Computed values

| Formula | System | Theory | Shortest bond length Al-C [Å] | Longest bond length Al-C [Å] | Bond length Al-O (to the surface) [Å] | Height above the adsorbate-free surface's top heavy atom [Å] |
|---|---|---|---|---|---|---|
| ZrO2(-111) (monoclinic, clean surface) | Al atom (bonded to 3 C, and to O of the surface) of intact adsorbed AlEt3, at a coverage of 0.75/nm² | r²SCAN+rVV10 | 1.98 | 2.10 | 1.79 | 1.7 |